Calculations on a Zn atom (bonded to 4 O at 1.91 to 2.22 Å) in amorphous InGaZnO4 of low density (5.24 g/cm³) (defect-free, quenched sample 3) with HSE06 on r2SCAN geometries (remark: such values missed their lab check; a learned potential made the glass; the sign means little, as η is near 1) yield a quadrupole coupling C_Q of ⁶⁷Zn of 32.3 MHz. With r2SCAN+rVV10, we obtain for a single Li atom on unsupported pristine trigonal-prismatic (1H) monolayer MoS2 at 4% equibiaxial tensile strain (remark: this method missed its lab check) a binding energy (at its deepest site, against the free atom, positive if bound) of 2.53 eV, an energy relative to the free atom (at the transition state for passing through) of 0.90 eV, an energy relative to bulk Li (at its deepest site) of -0.91 eV and an energy relative to bulk Li (at the transition state for passing through) of 2.52 eV. Calculations on the open [11-2] step on the (111) surface of Ir [Fm-3m] (vicinal model: unreconstructed (132), single-height steps, terrace width = 5.4 Å) with LDA on rescaled PBEsol geometries (remark: the same calculation in r2SCAN+rVV10 missed its lab check) yield a step formation energy per period of 1527 meV and a step formation energy per length of 325.9 meV/Å. Calculations on CsCl-type RuAl(110) with one adsorbed Ti atom per cell (101 Å² surface cell) with PBEsol + Boltzmann transport (remark: the same calculation in r2SCAN missed its lab check on pure metals) yield a diffuseness 1 - p of electron scattering (share of drift momentum lost, 0 if specular) of 0.622, an added resistivity times thickness per surface of a thick film (averaged over current directions) of 6.76 μΩ cm nm, an added resistivity times thickness per surface of a thick film (current along [001]) of 2.56 μΩ cm nm, an added resistivity times thickness per surface of a thick film (current along [1-10]) of 10.97 μΩ cm nm, a diffuse-scattering cross-section per defect of 20.3 Å² and a rise in resistivity times thickness over the clean surface's, scaled to one defect per nm² of 2.21 μΩ cm nm. With transition-state theory on HSE06-D3(BJ)//r2SCAN+rVV10, we obtain for the reaction PH3(g) → PH2* + H* (dissociative adsorption; PH2 goes to the Ga atom and H to the Ge atom) at the two atoms of one dimer (bare Ge and bare Ga) on clean (001) surface of germanium with 2×1 periodicity (2.56 nm² supercell) (remark: r2SCAN+rVV10 missed its lab check on barriers) a log10 of the rate of crossing the barrier in s⁻¹ (from the gas at 1 Torr, per free site, 300 °C) of 0.8, a log10 of the rate of crossing the barrier in s⁻¹ (from the gas at 1 Torr, per free site, 400 °C) of 1.0 and a log10 of the rate of crossing the barrier in s⁻¹ (from the gas at 1 Torr, per free site, 500 °C) of 1.3. With RPBE//rev-vdW-DF2, we obtain for I adatom on Si-terminated NbSi2(10-12) (remark: the same calculation in rev-vdW-DF2 missed its lab check) an adsorption energy (negative if bound) of -2.25 eV and a formation energy (against HI(g) and H2(g)) of -1.22 eV. Calculations on the etch step (*Si)3SiCl + HCl(g) → (*Si)2SiCl2 + *SiH (HCl breaking the Si-Si back bond) on Si(111) with a full layer of H, one on each top Si atom (1.15 nm² supercell) with ωB97M-V//r2SCAN+rVV10 (remark: r2SCAN+rVV10 missed its lab check on barriers; a higher saddle may lie on the way; a lower path may exist; other bonds change too) yield an activation barrier (from the adsorbed state) of 2.20 eV, a transition-state energy (relative to the separated reactants) of 2.03 eV and a reverse barrier (from an intermediate) of 2.05 eV. With transition-state theory on rev-vdW-DF2//r2SCAN+rVV10, we obtain for MoOCl4 adsorbed on a full inhibitor layer of trimethoxy(propyl)silane (bound by Si(nPr)(OMe)3 + H* → SiC5H13O2* + CH4O; 2.8 per nm²) on amorphous SiO2 with 4.1 OH/nm² (cell footprint 1.45 nm², gas pressure set to 10 Pa) (remark: not checked against measurements; one patch of a glass that a learned potential made; the slab has a lower form; with estimated vibrations) a log10 of the equilibrium fractional coverage by the intact molecule, ignoring reactions (400 °C) of -10.0. Calculations on a rocksalt SrO/BaO (001) superlattice (alternating 2 and 2 cation layers, zero stress, space group P4/nmm, pseudocubic axes with a ≤ b) with PBEsol on r2SCAN+rVV10 geometries (remark: not checked against measurements) yield a mean Born effective charge of Sr along a of 2.38 e, a mean Born effective charge of Sr along b of 2.38 e, a mean Born effective charge of Sr along c of 2.53 e, a mean Born effective charge of Ba along a of 2.87 e, a mean Born effective charge of Ba along b of 2.87 e and a mean Born effective charge of Ba along c of 2.59 e. Calculations on an O atom (neighbours Ga at 1.99 Å (which has 4 O), In at 2.06 Å (5 O), In at 2.18 Å (6 O), In at 2.22 Å (7 O); 2.48 Å from the defect) at interstitial H (charge -1; as H on metal; nearest metals Ga at 1.7 Å, In at 2.0 Å, In at 2.7 Å, Ga at 3.0 Å and In at 3.6 Å) in amorphous In-Ga mixed oxide with a molar In-to-Ga ratio of 1:1 with LAK on r2SCAN geometries (remark: such values missed their lab check; a learned potential made the glass; usually not the lowest form at this charge) yield a quadrupole coupling C_Q of ¹⁷O of -2.30 MHz and a field-gradient asymmetry η of 0.79. With LDA, we obtain for polar orthorhombic (Pca21) ZrO2 with La on 6.25% of the cation sites and compensating vacancies on 1.56% of the O sites ((001) film at 0% biaxial strain, one quasi-random Zr30La2O63 cell) (remark: not checked against measurements) a lattice constant a of 5.239 Å, a lattice constant b of 5.041 Å and a lattice constant c of 5.077 Å. Calculations on [Mn(H3SiO4)(H2O)5]⁺ dissolved in water (octahedral, sextet, ligand bound by 1 O, protonated at O ×3; ligand, in any protonation state: silicate) with ωB97M-V/SMD//B3LYP-D4 with no outer waters yield a HOMO energy of -9.048 eV, a LUMO energy (may be a diffuse state) of 0.375 eV, a continuum solvation energy of -357.7 kJ/mol and a dipole moment (about the center of mass) of 13.00 D. With PBE0-D3(BJ)//ωB97X-D3(BJ), we obtain for the gas-phase dissociative ionization e⁻ + BMe(NMe2) → B(NMe2) + CH3⁺ + 2 e⁻ (remark: not checked against measurements) a thermochemical threshold energy at 0 K of 13.14 eV. Calculations on an isolated neutral Cr–Os atom pair (lowest-lying electronic state obtained) with scalar-relativistic r2SCAN yield a highest occupied orbital energy (0.3 Å apart) of -4.50 eV, a highest occupied orbital energy (0.35 Å apart) of -6.02 eV, a highest occupied orbital energy (0.4 Å apart) of -4.79 eV, a highest occupied orbital energy (0.45 Å apart) of -3.74 eV, a highest occupied orbital energy (0.5 Å apart) of -3.61 eV and a highest occupied orbital energy (0.6 Å apart) of -2.87 eV. Calculations on (La, Ti)-codoped Hf0.5Zr0.5O2 in the antipolar Pbca structure (6.25% and 3.12% cation substitution, respectively, with compensating vacancies at 1.56% of O sites) (stress-free, Zr15Hf14La2TiO63 SQS supercell, one configuration) with r2SCAN+rVV10 (remark: not checked against measurements) yield a shortest edge of the pseudocubic cell of 5.036 Å, a middle edge of the pseudocubic cell of 5.106 Å and a longest edge of the pseudocubic cell of 5.257 Å. With DD-PBE0 on HSE06 geometries, we obtain for iron on the gallium site paired with a nitrogen vacancy defect in wurtzite GaN [P63mc] (charge 0, spin 2, about Cs symmetry, nucleus: Ga with 3 N at 1.94 to 1.96 Å, 3.05 Å from the atom with the most spin, mean of 2 alike) a quadrupole coupling eQVzz/h of ⁶⁹Ga of 34.2 MHz and a net spin on the atom (in its Voronoi cell) of -0.008 electrons. With harmonic transition-state theory on rev-vdW-DF2, we obtain for the reaction step from Al(CH3)3Cl* and MoOCl3* to Al(CH3)2Cl* and MoO(CH3)Cl3* on the Mo(321) facet (remark: this method missed its lab check on barriers; only an estimate, as no saddle converged; further bonds break past the saddle) a log10 of the forward rate constant in s⁻¹ (200 °C, per site at unit coverages) of 4.2, a log10 of the forward rate constant in s⁻¹ (300 °C, per site at unit coverages) of 5.8, a log10 of the forward rate constant in s⁻¹ (400 °C, per site at unit coverages) of 6.9 and a log10 of the backward rate constant in s⁻¹ (300 °C, per site at unit coverages) of 3.8. With RPBE//rev-vdW-DF2, we obtain for RuH(PF2)2(ads) → Ru(PF2)2(ads) + H(ads) on the Ru(0001) surface (remark: no saddle, as the path falls straight to the products; the top lies below the separated reactants or products) an energy of the proposed path's top above the adsorbed reactant of -0.02 eV. With BEEF-vdW on rescaled rev-vdW-DF2 geometries, we obtain for substitutional C at the Rh site 2.3 Å below the Al/Rh-terminated RhAl(110) surface (C shifts off the site during geometry optimization) (remark: the same calculation in rev-vdW-DF2 missed its lab check on pure metals; metastable, as the impurity lies over 1 eV lower away from the site) a substitution energy (C taken from gaseous CH4 minus 2 H2, Rh returned to solid Rh) of 6.30 eV and a segregation energy (from the like site 4.3 Å deep, negative if this site is favored) of -0.37 eV. With scalar-relativistic r2SCAN, we obtain for an isolated neutral Mo–Ir atom pair (lowest electronic state found, unrestricted calculation) (remark: spin-contaminated, so the true ground state's may differ) a net number of unpaired spins (0.35 Å apart) of 1 and a net number of unpaired spins (0.4 Å apart) of 1. Calculations on a Zn atom (bonded to 4 O; 3.81 Å from the defect) at an O vacancy holding one H (charge +1; as H on metal; the missing O was bonded to 1 In, 1 Ga and 1 Zn; nearest metals Ga at 1.8 Å, Zn at 1.9 Å, In at 2.2 Å, In at 3.5 Å and Ga at 3.5 Å) in amorphous In-Ga-Zn oxide (In:Ga:Zn = 2:1:2) with HSE06 on r2SCAN geometries (remark: such values missed their lab check; a learned potential made the glass; the sign means little, as η is near 1) yield a quadrupole coupling C_Q of ⁶⁷Zn of 13.3 MHz. With r²SCAN, we obtain for nitrogen on the oxygen site in macedonite (TiPbO3) (2c site, 2-fold coordinated by titanium, average site–Ti distance 1.97 Å) a distance from the N atom to its nearest neighbour, O (charge +2) of 1.34 Å and a displacement of the N atom from the lattice site (charge +2) of 0.18 Å. With r2SCAN on HSE06 geometries, we obtain for nitrogen on the oxygen site paired with nitrogen on the oxygen site in monoclinic HfO2 [P21/c] (charge +1, spin 1/2, on the O site with 3 Hf at a mean 2.08 Å and the O site with 3 Hf at a mean 2.08 Å, about C1 symmetry, nucleus: N with 1 N at 1.36 Å and 3 Hf at 2.19 to 2.20 Å, part of the defect, 1.36 Å from the atom with the most spin) a net spin on the atom (in its Voronoi cell) of 0.238 electrons. Calculations on cleavage of the SnCl(NH3)–Cl bond in gas-phase SnCl2(NH3) with r2SCAN-D4//ωB97X-D3(BJ) (remark: not checked against measurements) yield a bond dissociation energy at 0 K of 4.18 eV.